InGa2Al2Sb5 in R3m by PET-MAD-S 1.6 (machine-learned potential) -> G_VRH 25.24 GPa, modulus of elasticity (Hill average) 64.33 GPa, elastic modulus C11 85.55 GPa, elastic modulus C12 30.21 GPa, elastic modulus C13 25.43 GPa, elastic modulus C33 95.05 GPa
Ba₂TiTaO₆ in P4/mmm by DFT-PBE -> formation energy from the elements -3.15 eV per atom
gallium vanadate in Cmmm by DFT-PBEsol -> density 5.188 g/cm^3, mean NN distance 1.875 Å, lattice constant a 6.288 Å, b-axis lattice constant 6.586 Å, c-axis length 2.854 Å, mean bond length between the Ga site and its 6 nearest neighbours 1.971 Å
ordered Cs₀.₅Li₁.₅S in P3̄m1, under biaxial strain of +2% in the (0001) plane by PW91 -> atomic volume 34.4 Å³ per atom